{"formula": "body-centered cubic Mo", "xc": "GGA-PBEsol", "lattice parameter a [Å]": 3.129, "volumetric mass density [g/cm^3]": 10.40, "average nearest-neighbor distance [Å]": 2.710, "shortest nearest-neighbor distance [Å]": 2.710, "lab value": "a = 3.147 Å (bcc, 293 K), density = 10.22 g/cm³ (at STP)"}
{"formula": "MgO", "sg": "P42/mnm", "case": "(100) surface, 11.1 Å film", "xc": "r²SCAN+D4", "VBM depth below vacuum [eV]": 5.8, "lab value": "MgO (rock-salt, Fm-3m): ionisation energy = 6.7 eV ((100) face)"}
{"formula": "BaIn4Si3", "sg": "#123", "case": "neutral indium antisite on the silicon site (8-fold site), 32-atom supercell", "xc": "GGA-PBE", "average outward breathing displacement of the defect's nearest neighbours [Å]": 0.114, "maximum atomic displacement in the host lattice [Å]": 0.115}
{"formula": "Al2NP", "sg": "R3m", "case": "(11-20) surface, 3.5 Å film", "xc": "GGA-PBE", "average nearest-neighbor distance [Å]": 1.939, "extent of the slab's atomic coordinates along the surface normal [Å]": 2.666, "shortest nearest-neighbor distance [Å]": 1.814}
{"formula": "Ba2CuHgS4", "sg": "#123", "case": "sulfur-site arsenic (5-fold site), site fraction 1/16", "xc": "r²SCAN", "lattice parameter a [Å]": 4.569, "length of lattice vector c [Å]": 11.16, "average distance from the dopant atom to the nearest neighboring atom [Å]": 2.431, "volume change per atom [%]": -0.571}
{"formula": "Ga2AlAs2Sb", "sg": "#119", "case": "(100) surface plane, 8.4 Å thick", "xc": "PBE+D3(BJ)", "remark": "doubtful: it includes the strain energy of another functional's geometry", "E_surf [J m-2]": 0.8}
{"formula": "Ta3GeSi5", "case": "(001) film, about 13 Å thick ({0001} on the underlying hexagonal axes)", "xc": "r²SCAN", "vacuum work function [eV]": 4.3}
{"formula": "WMoTe4", "sg": "Pmn21", "case": "sheet, 2 layers", "xc": "PBE+D3(BJ)", "density of states within about 0.2 eV of the Fermi energy [states/eV per atom]": 0.223}
{"formula": "hcp Tc", "sg": "P63/mmc", "xc": "revPBE", "density of states within about 0.2 eV of the Fermi energy [states/eV per atom]": 1.003}
{"formula": "WMoS2Te2", "sg": "Pm", "xc": "PBE+D3(BJ)", "enthalpy of formation [eV atom⁻¹]": -0.6}
{"formula": "L10 NiFe", "sg": "#123", "case": "(110) surface plane, 3.5 Å thick", "xc": "LDA", "E_surf [J m-2]": 3.3}
{"formula": "GeSSe", "case": "sulfur-site phosphorus in a sheet, site fraction 1/12", "xc": "GGA-PBEsol", "lattice parameter a [Å]": 3.467, "thickness excluding van der Waals radii [Å]": 3.015, "average of the 3 shortest interatomic distances from the doping site [Å]": 2.399, "relative change in area per atom [%]": -0.893}
{"formula": "FePt4Co2Ni", "sg": "#115", "xc": "SevenNet-l3i5 (machine-learned potential)", "remark": "doubtful: it relaxed to a cell whose proportions differ from the given one's by over 8%", "atomic volume [A^3/atom]": 13}
{"formula": "Mo2N", "sg": "#166", "case": "(10-11) surface plane, 4.9 Å thick", "xc": "LDA", "vacuum work function [eV]": 4.4, "lab value": "Mo2N (phase not stated): work function = 5.33 eV"}
{"formula": "w-AlN", "case": "nitrogen-site carbon, 12.5% C substitution", "xc": "SCAN", "net spin magnetisation per cell [μB]": 1, "largest atomic spin magnetic moment [μB]": 0.345}
{"formula": "MoSi2C3", "sg": "#156", "case": "silicon-site antimony (site 1 of 2), 25% Sb substitution", "xc": "GGA-PBE", "average of the 4 shortest interatomic distances from the doping site [Å]": 2.404, "volume change per atom [%]": 19.03}